First-principles data

La2RhSe (R-3m) / r²SCAN+rVV10 / interband ε_2 averaged over 800–2500 nm: 7.2